Calculated properties

HgSO4 (No. 216) by DFT (r2SCAN) -> electron effective mass 0.45 m₀